Computed values

| compound | system | method | remark | reaction enthalpy ΔH at T = 298 K [eV] |
|---|---|---|---|---|
| reaction Ni(CH2CHCH2)2(g) + 4 chd(g) → Ni(s) + 4 C6H6(g) + 3 C2H4(g) + 3 H2(g) | chd: 1,3-cyclohexadiene | CCSD(T) with measured sublimation enthalpies | - | -1.07 |
| overall reaction WCl6(g) + 3 CH3CH(CH3)OH(g) → W(s) + 3 CH3C(CH3)O(g) + 6 HCl(g) | - | ωB97M-V with measured sublimation enthalpies | this method missed its lab check | 1.32 |
| reaction Pt(CH2CHCH2)2(g) + H2O2(g) → Pt(s) + 2 CH2CCH2(g) + 2 H2O(g) | - | ωB97M(2) with measured sublimation enthalpies | the same calculation in ωB97M-V missed its lab check | -1.79 |
| reaction Sc(MeCp)3(g) + SiH3N(CH3)2(g) → ScSi(s) + 3 cyclo[C(CH2)CHCHCHCH](g) + CH3NCH2(g) + 7/2 H2(g) | - | CCSD(T) with measured sublimation enthalpies and rev-vdW-DF2's formation energy of the solid | - | 6.62 |
| reaction 1/2 [Cu(Me-amd)]2(g) + 1/2 H2(g) → Cu(s) + HMe-amd(g) | HMe-amd: N,N'-dimethylacetamidine, Me-amd: N,N'-dimethylacetamidinate | ωB97M(2) with measured sublimation enthalpies | the same calculation in ωB97M-V missed its lab check | -0.28 |
| reaction CoH(PF3)4(g) + (CH3)3CNH2(g) → Co(s) + 4 PF3(g) + 1/4 C2H4(g) + HCN(g) + 5/2 CH4(g) | - | ωB97M(2) with measured sublimation enthalpies | the same calculation in ωB97M-V missed its lab check | 4.93 |
| reaction Ir(hfac)(CO)2(g) + (CH3)2NNH2(g) → Ir(s) + 2 CF3CHO(g) + CH3NCH2(g) + HCN(g) + 2 CO(g) + 1/2 H2(g) | hfac: hexafluoroacetylacetonate | CCSD(T) with measured sublimation enthalpies | - | 2.63 |
| reaction Ru(dmpd)2(g) + 7/3 H2O(g) → Ru(s) + 11/6 Hdmpd(g) + 7/6 CO2(g) + 7/3 H2(g) | Hdmpd: 2,4-dimethyl-1,3-pentadiene, dmpd: 2,4-dimethylpentadienyl | ωB97M-V with measured sublimation enthalpies | this method missed its lab check | -0.39 |
| overall reaction 5 MoOCl4(g) + 8 SiH4(g) → Mo5Si3(s) + 5 SiCl4(g) + 11 H2(g) + 5 H2O(g) | - | ωB97M(2) with measured sublimation enthalpies and rev-vdW-DF2's formation energy of the solid | the same calculation in ωB97M-V missed its lab check | -21.33 |
| reaction 2 MoCp2Cl2(g) + 10 N2H4(g) → Mo(s) + MoCl4(g) + 20 HCN(g) + 20 H2(g) | - | ωB97M(2) with measured sublimation enthalpies | the same calculation in ωB97M-V missed its lab check | 15.32 |
| reaction 5 Ti(N(CH3)2)2Cl2(g) + 11 Si2Cl6(g) → Ti5Si3(s) + 19 SiCl4(g) + 10 CH3NCH2(g) + 5 H2(g) | - | ωB97M-V with measured sublimation enthalpies and rev-vdW-DF2's formation energy of the solid | this method missed its lab check | 8.88 |
| reaction MoF5(g) + 17/12 Si3H8(g) → MoSi2(s) + 1/4 SiF4(g) + 2 SiF2(g) + 17/3 H2(g) | - | ωB97M-V with measured sublimation enthalpies and rev-vdW-DF2's formation energy of the solid | this method missed its lab check | -6.53 |
| reaction Cu(P(CH3)3)Cp(g) + 2 AlH3(N(CH3)3)(g) → CuAl(s) + AlCp(g) + 2 N(CH3)3(g) + P(CH3)3(g) + 3 H2(g) | - | ωB97M-V with measured sublimation enthalpies and rev-vdW-DF2's formation energy of the solid | this method missed its lab check | 0.22 |